Computed values

We ran HSE on an O vacancy near the interface of SiO2 on 4H-SiC, polar (0001)/(000-1) faces (interface 2, 4H-SiC (000-1) (C face)/amorphous SiO2, d = 1.7 Å into the SiO2, site bonded to 2 Si atoms) (remark: one site in one model; a metastable level; this method missed its lab check) and found that its transition level above valence band of 4H-SiC (+2/+1) is 0.82 eV, its transition level below conduction band of 4H-SiC (+2/+1) is 2.31 eV, its transition level above valence band of amorphous SiO2 (+2/+1) is 3.10 eV, its transition level below conduction band of amorphous SiO2 (+2/+1) is 4.37 eV, its transition level above valence band of 4H-SiC (+1/0) is 0.80 eV and its transition level below conduction band of 4H-SiC (+1/0) is 2.34 eV.